Simulation summary

crystal; symmetry; system; functional; remark; result
osmium; P63/mmc; free-standing wire, 0.64 nm across and running along [0001],, 10 atoms per period; DFT-r2SCAN; "this method missed its lab check on elements' work functions; magnetic here, unlike the bulk, perhaps spuriously"; Φ 4.66 eV
single Cu atom on freestanding graphene containing a V6 pore (one missing hexagon); -; adatom at its adsorption site, supercell with 66 sheet atoms; r2SCAN+rVV10; -; vacuum level on the atom's side minus Fermi level 4.81 eV
C2H5/RhAl(110), Al/Rh-terminated surface; -; in-plane cell area 1.01 nm²; rev-vdW-DF2; a forced packing, past saturation; "work function Φ at 9.9 nm⁻² 3.98 eV; mean net charge per adsorbate from Bader analysis, coverage 9.9 per nm² -0.40 e"
ruthenium; P63/mmc; free-standing wire, 1.51 nm across and running along [2-1-10],, 36 atoms per period; RPBE on rescaled r2SCAN geometries; this method missed its lab check on elements' work functions; Φ 4.56 eV
an adlayer of C6H6 on Si-terminated Mo5Si3(110); -; 1.01 nm² cell; rev-vdW-DF2; -; "work function Φ at 4.0 nm⁻² 4.10 eV; mean net charge per adsorbate from Bader analysis, coverage 4.0 per nm² -0.37 e"
NH2 adlayer on Si-terminated Mo3Si(110); -; in-plane cell area 1.35 nm²; rev-vdW-DF2; -; "work function Φ at 0.7 nm⁻² 4.38 eV; mean net charge per adsorbate from Bader analysis, coverage 0.7 per nm² -0.69 e; work function Φ at 3.0 nm⁻² 3.51 eV; mean net charge per adsorbate from Bader analysis, coverage 3.0 per nm² -0.70 e; work function Φ at 4.4 nm⁻² 3.04 eV; mean net charge per adsorbate from Bader analysis, coverage 4.4 per nm² -0.72 e"
cobalt disilicide; Fm-3m; free-standing wire, 0.42 nm across and running along [100],, 6 atoms per unit cell, composition Co2Si4; PBEsol on rescaled r2SCAN geometries; this method missed its lab check on elements' work functions; Φ 4.38 eV
rearranged form of bare C54-TiSi2(001), after adsorbing 0.6 Cl per nm²; -; surface area of 1.57 nm² per cell; RPBE//r2SCAN+rVV10; a rebuilt layer, which a real surface needn't reach; "WF 4.40 eV; work function change relative to the unmodified surface 0.10 eV"